Calculated properties

Formula & Symmetry & Case & Functional & Remark & Formation energy E$_f$ [eV] \\
\hline
AgNCO & R3m, No. 160 & neutral H interstitial, 32-atom cell, μ$_i$ = μ$_i$(pure element) & SevenNet-0 (machine-learned potential) & doubtful: the cell's symmetry or starting geometry may have kept it from a lower structure & 1.66 \\
BaPt$_2$Sb$_2$ & C2/m, No. 12 & neutral vacant Pt site (next to 1 Pt and 4 Sb), 40-atom cell, μ$_i$ = μ$_i$(pure element) & SevenNet-l3i5 (machine-learned potential) & - & 0.74 \\